Calculated properties

## MoCr2 (space group P63/mmc), (10-10) surface, 12.4 Å thick film
MACE-MPA-0 (machine-learned potential) results
surface energy γ: 2.8 J m-2